Simulation summary

Q: What does DFT (r2SCAN) give for SrZnSi (P6<sub>3</sub>/mmc, No. 194)?
A: The current spin polarization P (majority minus minority) is 0.0 %.